Calculated properties

compound, system, method, remark, result
Ru(CH3)Cl3(ads) on RuAl(100) with Al termination, -, rev-vdW-DF2, this method missed its lab check, "formation energy (against Ru(s), CH4(g), HCl(g) and H2(g)) -3.34 eV"
NbHCp adsorbed on Si-terminated NbSi2(10-12), -, r2SCAN+rVV10//rev-vdW-DF2, the same calculation in rev-vdW-DF2 missed its lab check, "formation energy (against Nb(s), CH4(g) and H2(g)) 3.26 eV"
IrH(PF3)3 adsorbate on the Al/Ir-terminated IrAl(110) facet, -, RPBE//rev-vdW-DF2, the same calculation in rev-vdW-DF2 missed its lab check, "formation energy (against Ir(s), HF(g), PH3(g) and H2(g)) -5.20 eV"
interstitial H near the interface of amorphous ZrO2 on amorphous Al2O3, "0.6 Å into the amorphous Al2O3 from interface 1, bonded to 1 O at charge +1, bonded to 1 Al + 1 Zr at charge -1, Fermi level at the VBM of amorphous ZrO2, against H2 molecules", r2SCAN meta-GGA, "one site in one model; the H stays a proton, with its electrons on the stack's own atoms; not checked against measurements", formation energy (charge 0) 1.43 eV
PO/Rh(211), -, rev-vdW-DF2, this method missed its lab check, "formation energy (against H2O(g), PH3(g) and H2(g)) -2.72 eV"
CH2CH2OH adsorbed on Ir(111) already carrying 11.6 F adatoms per square nanometre, lateral cell area: 1.03 nm², optB88-vdW//rev-vdW-DF2, the same calculation in rev-vdW-DF2 missed its lab check on clean surfaces, "formation energy (against CH4(g), H2O(g) and H2(g)) -0.21 eV; change in adsorption energy from the clean surface (positive if weaker) -1.33 eV"
substitutional N on the O site in amorphous In-Zn-O (In:Zn = 5:1), "O site, originally CN = 3 with r(O–Zn) = 1.87, 1.91 Å and r(O–In) = 2.03 Å, E_C − E_F = 0, w.r.t. ½N2 and ½O2", r2SCAN meta-GGA, "a learned potential made the glass; not checked against measurements, and a related check on crystals missed; one site in one model", formation energy (charge +1) 4.60 eV
CH3CNCH2 adsorbate on the Ni/Si-terminated NiSi(111) facet, -, RPBE//rev-vdW-DF2, the same calculation in rev-vdW-DF2 missed its lab check, "formation energy (against CH4(g), NH3(g) and H2(g)) 3.96 eV"
O interstitial in amorphous In-Ga-Zn-O (In:Ga:Zn = 1:4:1), "peroxide dumbbell when relaxed at charge 0, O–Ga bonds of 1.95/2.09 Å at one end and 1.92/1.96 Å at the other, ε_F at CBM, vs. ½O2", HISS, "a learned potential made the glass; not checked against measurements, and a related check on crystals missed; one site in one model", formation energy (charge 0) 1.29 eV; formation energy (charge -2) -2.72 eV
interstitial O2 molecule in 1:2:1 amorphous In-Ga-Zn oxide (ratio In:Ga:Zn), "cavity-adjacent position occupied in the 0 charge state by spin-triplet O2, both O atoms uncoordinated by metal, ε_F at the CBM, chemical potential taken from O2 gas", DD-PBE0, "a learned potential made the glass; not checked against measurements, and a related check on crystals missed; without dispersion; one site in one model", formation energy (charge 0) 0.81 eV; formation energy (charge -1) -0.40 eV
O-site N dopant in amorphous InGaZnO (In/Ga/Zn = 10/1/1), "O site with O–In bonds of 2.07, 2.10 and 2.16 Å before defect formation, ε_F at the CBM, μ = ½E(N2) and ½E(O2)", r2SCAN meta-GGA, "a learned potential made the glass; not checked against measurements, and a related check on crystals missed; one site in one model", formation energy (charge +1) 5.20 eV
interstitial C near SiO2 on the (0001) and (000-1) faces of 4H-SiC, "4.5 Å into the amorphous SiO2 from interface 2, the C face, (000-1), of 4H-SiC against SiO2, bonded to 1 O + 1 Si at charge +2, bonded to 1 O + 2 Si at charge -2, Fermi level at the VBM of 4H-SiC, against graphite", HSE06 hybrid DFT, one site in one model; includes a wider rearrangement of the stack; not converged with the cell's size; not checked against measurements, formation energy (charge -2) 11.20 eV
V_O near the Al2O3/4H-SiC(0001) interface, "2.2 Å into the amorphous Al2O3 from interface 2, the C face, (000-1), of 4H-SiC against Al2O3, at a site bonded to 3 Al, Fermi level at the VBM of 4H-SiC, against O2 molecules", HSE06 hybrid DFT, one site in one model; not checked against measurements, formation energy (charge 0) 5.98 eV
adsorbed SiN(CH3)2 on the Si termination of C49-TiSi2(021) (indexed with a < c < b), -, r2SCAN+rVV10//rev-vdW-DF2, the same calculation in rev-vdW-DF2 missed its lab check, "formation energy (against CH4(g), NH3(g), SiH4(g) and H2(g)) 0.74 eV"
W(C2H5)F2/W(110), -, RPBE//rev-vdW-DF2, the same calculation in rev-vdW-DF2 missed its lab check, "formation energy (against W(s), CH4(g), HF(g) and H2(g)) -0.02 eV"
"fluorine interstitial defect in a-In-Zn-O, In/Zn = 1/2", "site of a threefold-coordinated fluoride anion at charge -1, F bound to Zn at 2.13 and 2.14 Å and In at 2.49 Å, E_F at the bottom of the conduction band, ½F2 reference", HISS, a learned potential made the glass; not checked against measurements; one site in one model, formation energy (charge -1) -3.95 eV
amorphous In-Ga-O (In:Ga = 1:1) containing one interstitial N2 molecule, "average over void-adjacent sites, E_F = E_C, referenced to gas-phase N2", HISS, a learned potential made the glass; not checked against measurements; without dispersion, formation energy (charge 0) 1.38 eV
"oxygen interstitial defect in a-In-Ga-O, In/Ga = 1/2", "Fermi energy at the conduction band edge, ½O2 reference, site relaxing to an O–O peroxide dimer in the 0 charge state, with Ga at 1.95 Å and In at 2.25 Å on one end, Ga at 1.97 Å and In at 2.30 Å on the other", HSE06 hybrid DFT, "a learned potential made the glass; not checked against measurements, and a related check on crystals missed; one site in one model; includes a lasting rearrangement of the glass", formation energy (charge -2) -1.44 eV
Cp adsorbed on Hf/N-terminated HfN(100), -, RPBE//rev-vdW-DF2, the same calculation in rev-vdW-DF2 missed its lab check; the program warned about an electronic state, formation energy (against CH4(g) and H2(g)) 5.58 eV
Si(CH3)3/Ru(0001), -, rev-vdW-DF2, this method missed its lab check, "formation energy (against CH4(g), SiH4(g) and H2(g)) -0.53 eV"
atomic H adsorbed on Co/Si-terminated CoSi(100) precovered with 20.5 Co per nm², lateral cell area: 1.17 nm², optB88-vdW//rev-vdW-DF2, the same calculation in rev-vdW-DF2 missed its lab check on clean surfaces, formation energy (against H2(g)) -0.55 eV; change in adsorption energy from the clean surface (positive if weaker) -0.36 eV
CH3C(CH)CH2 adsorbate on the Al/Rh-terminated RhAl(110) facet, -, r2SCAN+rVV10//rev-vdW-DF2, the same calculation in rev-vdW-DF2 missed its lab check, formation energy (against CH4(g) and H2(g)) 3.89 eV
CHNH2 adsorbed on Mo/N-terminated β-Mo2N(001), -, rev-vdW-DF2, this method missed its lab check, "formation energy (against CH4(g), NH3(g) and H2(g)) 0.49 eV"
Si-terminated hexagonal MoSi2(10-11) with adsorbed MoO, -, r2SCAN+rVV10//rev-vdW-DF2, the same calculation in rev-vdW-DF2 missed its lab check, "formation energy (against Mo(s), H2O(g) and H2(g)) -0.37 eV"
single N-for-O substitution in amorphous-phase Ga2O3, "fourfold oxygen site, Ga–O bonds of 1.86, 1.94, 2.05 and 2.08 Å before substitution, ε_F at the CBM, ½N2 and ½O2 as references", HSE06 hybrid DFT, "a learned potential made the glass; not checked against measurements, and a related check on crystals missed; a single hole may be bound too weakly; one site in one model", formation energy (charge 0) 4.72 eV
+2 charged peroxide defect (self-trapped holes) in amorphous indium gallium zinc oxide (In:Ga:Zn = 1:1:2), "on atoms within a few Å of an O site at the top of the valence band, originally bonded to Zn at 1.93 Å, In at 2.13 Å, Zn at 2.15 Å, In at 2.45 Å, Fermi level at the conduction band minimum, against the perfect film", DD-PBE0, "a learned potential made the glass; not checked against measurements, and a related check on crystals missed; one site in one model; includes a lasting rearrangement of the glass", formation energy (charge +2) 4.90 eV
Mo(N(CH3)2)2 adsorbed on Mo(110), -, RPBE//rev-vdW-DF2, the same calculation in rev-vdW-DF2 missed its lab check, "formation energy (against Mo(s), CH4(g), NH3(g) and H2(g)) 4.09 eV"
substitutional Cl on the O site in amorphous In-Zn-O (In:Zn = 2:1), "fourfold oxygen site, In–O bonds of 2.13, 2.17, 2.18 and 2.24 Å before substitution, ε_F at the CBM, ½Cl2 and ½O2 as references", DD-PBE0, a learned potential made the glass; not checked against measurements; one site in one model, formation energy (charge +1) 1.63 eV
SiH2N(CH3)2(ads) on NiSi2(111) with Si termination, -, r2SCAN+rVV10//rev-vdW-DF2, the same calculation in rev-vdW-DF2 missed its lab check, "formation energy (against CH4(g), NH3(g), SiH4(g) and H2(g)) 0.62 eV"
V_OH defect (one H inside an O vacancy) in amorphous InGaZnO4, "average over sites, Fermi energy at the conduction band bottom, with respect to ½O2 and ½H2", r2SCAN meta-GGA, a learned potential made the glass; not checked against measurements, formation energy (charge +1) 3.06 eV
CH3C(CH)OH(ads) on CoSi2(111) with Si termination, -, r2SCAN+rVV10//rev-vdW-DF2, the same calculation in rev-vdW-DF2 missed its lab check, "formation energy (against CH4(g), H2O(g) and H2(g)) 2.83 eV"
O-site N dopant in amorphous InGaZnO (In/Ga/Zn = 4/1/1), "oxygen position formerly bound to gallium (1.82 Å) and indium (2.11, 2.17 Å), electron chemical potential at the CBM, atomic references ½N2 and ½O2", HSE06 hybrid DFT, "a learned potential made the glass; not checked against measurements, and a related check on crystals missed; one site in one model", formation energy (charge +1) 5.59 eV; formation energy (charge -1) 4.45 eV